Calculated properties

Crystal, Functional, Remark, BDE(0 K) [eV]
gas-phase dissociation InMeCl → InCl + CH3, ωB97M-V//ωB97X-D3(BJ), not checked against measurements, 0.60
gas-phase dissociation InMe2(NH2) → InMe2 + NH2, PBE0-D3(BJ)//ωB97X-D3(BJ), not checked against measurements, 3.14
H atom loss from gaseous SbH₂(NH₂) to form SbH(NH₂), r2SCAN-D4//ωB97X-D3(BJ), not checked against measurements, 2.60
the gas-phase dissociation AlCl → Al + Cl, PBE0-D3(BJ)//ωB97X-D3(BJ), not checked against measurements, 5.10